DFT results

Within r²SCAN, a defect pair of a native O interstitial and the H interstitial in hafnium zirconium oxide HfZrO4 (Pc, #7) (polar orthorhombic phase, Hf and Zr in alternate (001) planes, charge -1, at a 3-fold site of O, C1 symmetry, local vibrational mode: the 3rd highest of 3 found about its light atoms, a bend or wag of H across its bond to O) (remark: further local modes may be missing) is found to have a mode kinetic energy fraction on the defect H of 0.88 and a mode kinetic energy fraction on the defect O of 0.03.
the transition state of the gas-phase abstraction Ru(cymene)(chd) + OH → Ru(cyclo[C(C(CH3)2)CHCHC(CH3)CHCH])(chd) + H2O (doublet path; chd: 1,3-cyclohexadiene, cymene: p-cymene) was studied in ωB97X-D3(BJ), where its breaking carbon–hydrogen bond distance equals 1.41 angstrom, its Mayer bond order for the C-H bond being cleaved equals 0.45, its r(O–H) for the bond being formed equals 1.24 angstrom and its Mayer bond order between the bond-forming O and H atoms equals 0.46.
A Zn atom (bonded to 4 O; 2.27 Å from the defect) at an O vacancy (charge +2; the missing O was bonded to 1 In, 1 Ga and 1 Zn; nearest metals Zn at 2.3 Å, In at 2.6 Å, Ga at 2.7 Å, Zn at 3.2 Å and In at 3.4 Å) in InGaZnO4 with an amorphous structure was studied in HSE06 on r2SCAN geometries (remark: such values missed their lab check; a learned potential made the glass), where its ⁶⁷Zn NQCC (C_Q) equals 33.3 MHz.
the product-side complex on the gas-phase ligand-exchange pathway from NiCl2 + Al(CH3)3 to Ni(CH3)Cl + Al(CH3)2Cl (on the triplet surface) was studied in r2SCAN-D4//ωB97X-D3(BJ) (remark: not checked against measurements), where its H − H(separated reactants) at 298 K equals -161.4 kJ mol⁻¹.
substitutional F at the O site in a-InGaZnO with In:Ga:Zn = 3:2:1 (O site, original bond lengths Ga–O 1.89 Å, Zn–O 1.94 Å, In–O 2.18 and 2.49 Å, EF at the CBM, referenced to ½F2 and ½O2) was studied in DD-PBE0 (remark: a learned potential made the glass; not checked against measurements; one site in one model), where its defect formation energy, q = +1 equals -0.42 eV and its defect formation energy, q = -1 equals 1.52 eV.
The reaction N-H* + HfCp(OMe)3 → N-Hf(C5H5)(OMe)2* + MeOH (HfCp(OMe)3 = (cyclopentadienyl)trimethoxohafnium) on AlN(0001) with three NH2 and one NH3 per four surface Al atoms (1.00 nm² periodic slab model) was studied in optB88-vdW//r2SCAN+rVV10 (remark: r2SCAN+rVV10 missed its lab check on barriers; a lower path may exist; the polar slab has an unscreened field), where its transition-state energy relative to the adsorbed state equals 1.31 eV and its apparent barrier (transition state vs. separated reactants) equals 0.39 eV.
The reaction [C2H3O2]* + HfCl4 → Cl* + [C2H3O2]HfCl3* at a full inhibitor layer of acetic acid (bound by AcOH + OH* → C2H3O2* + H2O; 5.6 per nm²) on Cu2O(100) with 5.6 bridging OH per 100 Å² (model for the native oxide on copper) (10 Pa gas pressure, 1.43 nm² cell) was studied in transition-state theory on r2SCAN+rVV10 (remark: not checked against measurements; from a constrained structure, not a true saddle; the top lies beyond the product, and no barrier on the way was located; with estimated vibrations), where its log10(A / s⁻¹) for the reaction from the adsorbed state at 250 °C equals 13.1.
The reaction HfCl4 → HfCl3* + Cl* at a full inhibitor layer of butylamine (bound by BuNH2 + OH* → C4H10N* + H2O; 4.2 per nm²) on amorphous HfO2 with 6.7 OH per nm² (1.19 nm² cell, gas at 10 Pa) was studied in transition-state theory on rev-vdW-DF2//r2SCAN+rVV10 (remark: not checked against measurements; from a constrained structure, not a true saddle; one patch of a glass that a learned potential made; other bonds change too; with estimated vibrations), where its log10 of the backward rate constant (s⁻¹) at 250 °C equals 7.6 and its base-10 logarithm of the per-site forward rate in s⁻¹ at 250 °C, assuming no reverse reaction equals 4.1.
the aqueous cleavage of the Si-O bond of Si(C3H7)(OH)2-OSiH3 (a cluster model of a low-k film or a silane's monolayer) by acid hydrolysis with H3O⁺ (3 further explicit waters, etchant at 1 mol/L, associative path) was studied in PBE0-D3(BJ)/SMD//B3LYP-D4 (remark: this method missed its lab check; in ωB97M-V/SMD it lies below a neighboring minimum, so is no barrier from that side; probably too high, as the hydronium must stay beside the bond), where its ΔG‡(TS1) relative to separated reactants (Si–O formation + 2 H transfers, 25 °C) equals 88.9 kJ mol⁻¹.
The etch step *AlF + HCl(g) → *AlF-Cl + H (on 1 O) (HCl splitting its H-Cl bond) on a-Al2O3 with F at an areal density of 7.2 × 10¹⁴ cm⁻² (at a site with one Al that starts bonded to F at 1.78, O at 1.80, O at 1.88, O at 1.88 and O at 1.88 Å, 1.11 nm² cell) was studied in transition-state theory on r2SCAN+rVV10 (remark: not checked against measurements; a lower path may exist; a surface atom is also pulled from its site; one patch of a glass that a learned potential made; one site of one small amorphous model; the surface is metastable, as it has a lower form), where its log₁₀ of the barrier-crossing rate (s⁻¹ per free site) from the gas phase at 600 °C and 1 Torr equals 4.3, its log base 10 of the per-second reaction rate constant of the adsorbed species at 25 °C equals 6.9, its log base 10 of the per-second reaction rate constant of the adsorbed species at 250 °C equals 9.5 and its log base 10 of the per-second reaction rate constant of the adsorbed species at 600 °C equals 10.9.
Within LAK on r2SCAN geometries, an O atom (bonded to 2 In, 1 Ga and 1 Zn; to 1 In, 1 Ga and 1 Zn without the defect; 2.77 Å from the defect) at an O vacancy (charge +2; the missing O was bonded to 1 In and 2 Ga; nearest metals Ga at 2.3 Å, In at 2.5 Å, Ga at 2.6 Å, In at 3.1 Å and In at 3.6 Å) in amorphous In-Ga-Zn oxide (In:Ga:Zn = 2:1:1) (remark: such values missed their lab check; a learned potential made the glass) is found to have a ¹⁷O quadrupolar coupling constant C_Q of 2.71 MHz.
Within r2SCAN molecular dynamics, the recoil ejection of SiCl from the surface of Si(111), with one H on each top Si atom, then modified (H replaced by Cl: 2.6 per nm²) (kick along the outward normal to the group SiCl as a whole, which has 3 Si-Si bonds to the surface and whose Si lies 2.08 Å below the highest atom, 1.15 nm² cell at 0 K, one trajectory after a recoil of 9.603 eV) is found to have an instantaneous restoring force experienced by the SiCl moiety at time 124.17 fs of 0.24 eV/Å.
Within r2SCAN+rVV10, Sc-doped monoclinic Hf0.5Zr0.5O2 (P21/c) with Sc on 12.5% of cation sites and charge-compensating vacancies on 3.12% of O sites (epitaxial constraint: polar phase (001), biaxial strain 0%, orientation of lowest energy for this phase, 1 SQS, Hf14Zr14Sc4O62) is found to have an effective coordination number around Sc of 6.1, an average length of bonds to Sc of 2.119 angstrom, an effective coordination number around Hf of 6.5, an average length of bonds to Hf of 2.115 angstrom, an effective coordination number around Zr of 6.6 and an average length of bonds to Zr of 2.132 angstrom.
the vapor-phase elimination of atomic O from MoOF4 to give MoF4 was studied in B2GP-PLYP-D3(BJ)//ωB97X-D3(BJ) (remark: not checked against measurements), where its bond dissociation energy (BDE) at 0 K equals 6.13 eV.
polar Pca2₁ ZrO2 containing Co on 3.12% of cation sites together with compensating O-site vacancies on 1.56% of O sites (zero stress, single Zr31CoO63 SQS, lowest-energy unconstrained switching path found, 32 f.u. reversed) was studied in GGA-PBEsol (remark: not checked against measurements), where its energy barrier for polarization reversal equals 28.6 meV per formula unit.
An O vacancy (charge +1; the missing O was bonded to 3 Ga and 1 Zn; nearest metals Ga at 1.7 Å, Ga at 2.0 Å, Ga at 2.4 Å, Zn at 2.6 Å and Ga at 3.6 Å) in amorphous In-Ga-Zn oxide (In:Ga:Zn = 1:4:1) was studied in LAK on r2SCAN geometries (remark: not checked against measurements; a learned potential made the glass; this form is never the stable one in HSE06), where its standard deviation σ of the entire In, Ga and H hyperfine pattern in ESR equals 74.9 mT, its rms width of the whole ESR spectrum from In, Ga and H hyperfine coupling with the dominant nucleus omitted equals 20.1 mT and its participation ratio (PR) of the spin density as a fraction of a roughly 170-atom cell equals 0.040.
Si–O bond cleavage in SiF3-OSi(OH)3 (SiO2 cluster model) by HF with HCl in aqueous solution (associative reaction path, 1 M etchant as a preformed complex, 3 added explicit waters) was studied in r2SCAN-D4/SMD//B3LYP-D4 (remark: this method missed its lab check; the change with temperature is unreliable), where its log10 of the reaction rate per bond in 1/s from the Eyring equation at 80 °C with the preassociated etchant complex at 1 M equals 7.2.
TiO2 in the rutile structure with Si occupying 1 of the Ti sites in 8 formula units ((001)-oriented film under -2% biaxial strain, space group C2/m) was studied in r2SCAN+rVV10 (remark: not checked against measurements), where its effective number of nearest neighbors around Si equals 6, its maximum silicon offset with respect to its site in the ideal structure equals 0.00 angstrom and its maximum oxygen offset with respect to its site in the ideal structure equals 0.16 angstrom.
Within LAK with a full core hole on r2SCAN geometries, an O atom (of a hydroxyl; neighbours Zn at 2.06 Å (which has 4 O), Zn at 2.11 Å (4 O), In at 2.25 Å (6 O); H at 1.001 Å; 1.0 Å from the defect) at interstitial H (charge +1; as a hydroxyl; nearest metals Zn at 2.4 Å, Zn at 2.5 Å, In at 2.5 Å, Zn at 2.5 Å and Ga at 2.6 Å) in amorphous In-Ga-Zn oxide (In:Ga:Zn = 5:1:6) (1 eV broadening, energy scale calibrated to ZnO's measured peak) (remark: not checked against measurements; a learned potential made the glass) is found to have an O K-edge absorption cross section at the 1st of 2 peaks of 0.87 Mb and an absolute height of the 2nd of 2 peaks in the oxygen K-edge absorption spectrum of 1.57 Mb.
Within r²SCAN, a defect pair of the H interstitial and the H interstitial in β-Si3N4 (in the q = 0 charge state) (remark: such values missed their lab check) is found to have an initial-state N 1s core-level binding-energy shift relative to the perfect crystal, averaged over 3 atoms 2.5 Å from the defect center of -0.08 eV and an initial-state N 1s core-level binding-energy shift relative to the perfect crystal, averaged over 6 atoms 2.8 Å from the defect center of 0.06 eV.
Within transition-state theory on r2SCAN+rVV10, the reaction phenol → C6H5O* + H* (by C-H scission, with the H going to the surface's N) on clean TiN(100) surface (10 Pa gas pressure, 1.16 nm² cell) (remark: this method missed its lab check on sticking probabilities; with estimated vibrations) is found to have a log10(A / s⁻¹) for the reaction from the adsorbed state at 250 °C of 12.6 and a log10 of the surface reaction rate constant relative to the adsorbed state, k in s⁻¹, T = 250 °C of 0.9.
The reaction O-H* + Ru(EtCp)2 → O-Ru(EtCp)* + EtCpH (Ru(EtCp)2 = bis(ethylcyclopentadienyl)ruthenium) at a full inhibitor layer of aniline (bound by aniline + OH* → C6H6N* + H2O; 3.9 per nm²), less one molecule per cell, on amorphous Ta2O5 with 4.7 OH/nm² (10 Pa gas pressure, 1.27 nm² cell) was studied in transition-state theory on ωB97M-V//r2SCAN+rVV10 (remark: not checked against measurements; one patch of a glass that a learned potential made; the slab has a lower form; with estimated vibrations), where its Arrhenius activation energy for desorption of the gaseous product at 250 °C equals 1.76 eV and its log10 of the first-order rate constant for desorption of the gaseous product in s⁻¹ at 250 °C equals 2.6.
the aqueous etch step in which HF plus H3O⁺ breaks the Si-O bond of Si(OH)F2-OH (associative mechanism, not the lowest pathway located, 3 additional explicit waters, preformed etchant complex at 1 mol/L) was studied in ωB97M-V/SMD//B3LYP-D4 (remark: this method missed its lab check), where its largest free energy barrier at 25 °C measured from the reactants or any preceding minimum equals 47.4 kJ mol⁻¹.
Ir6 cluster adsorbed on clean RuAl(110) (most favorable adsorption geometry found, cluster unreacted with the surface) was studied in GGA-PBEsol (remark: the same calculation in r2SCAN+rVV10 missed its lab check; a larger cell may hold a lower, longer shape), where its cluster binding energy per atom vs. separated adatoms on the surface (positive = bound) equals 0.70 eV, its energy to remove one atom from the cluster as an isolated adatom equals 1.18 eV, its E_form per atom (vs. bulk metal) equals 0.79 eV, its average binding energy per atom of the supported cluster, free-atom reference (positive = bound) equals 7.59 eV, its dissociation energy into adsorbed 4-atom and 2-atom clusters equals 1.34 eV and its dissociation energy into adsorbed 3-atom and 3-atom clusters equals 1.43 eV.